Calculated properties

C20H16Br2CuN8O8 (P-1, #2) by r2SCAN+rVV10 => electron mass (at 9° from [101]) 48 m_e
C7H5ClN4O (P21/c, #14) by r2SCAN+rVV10 => electron mass (at 16° from a) 4.1 m_e, electron mass (along b) 8.2 m_e, electron mass (at 16° from the normal to the ab plane) 8.4 m_e
GaFeSbO6 (C2/c, #15) by r2SCAN+U => electron mass (along [101]) 0.54 m_e, electron mass (along b) 4.0 m_e, electron mass (at 26° from [10−1]) 9.2 m_e
NaTbSeS (R3m) by r2SCAN => electron mass (in the ab plane) 0.47 m_e, electron mass (along c) 0.71 m_e
CuRa2O2Br (R-3m, #166) by r2SCAN+rVV10 => electron mass (in the ab plane) 0.55 m_e, electron mass (along c) 0.48 m_e
Li2TlMnCl8 (P-1) by r2SCAN+U => electron mass (along [1−10]) 0.52 m_e, electron mass (at 4° from [11−1]) 17 m_e, electron mass (at 8° from [111]) 37 m_e
C6H12O2N2 (P-1, #2) by r2SCAN+rVV10 => electron mass (at 15° from [1−10]) 0.69 m_e, electron mass (at 12° from [111]) 1.1 m_e, electron mass (at 21° from [11−1]) 4.5 m_e
Na3Bi2UTe6 (C2/m) by r2SCAN+rVV10 => electron mass (at 4° from a) 0.51 m_e, electron mass (along b) 0.54 m_e, electron mass (at 4° from the normal to the ab plane) 2.2 m_e
CrS6F2 (C2/m, #12) by r2SCAN+rVV10 => electron mass (along b) 1.2 m_e, electron mass (at 20° from a) 1.9 m_e, electron mass (at 20° from the normal to the ab plane) 3.3 m_e
K2FrF3 (P-3m1, #164) by r2SCAN => electron mass (in the ab plane) 0.35 m_e, electron mass (along c) 0.77 m_e
TiCa3Sr3S8 (R-3m, #166) by r2SCAN+rVV10 => electron mass (in the ab plane) 3.4 m_e, electron mass (along c) 2.9 m_e
La2Se2S (Ibam, #72) by r2SCAN+rVV10 => electron mass (along b) 0.34 m_e, electron mass (along c) 0.42 m_e, electron mass (along a) 1.0 m_e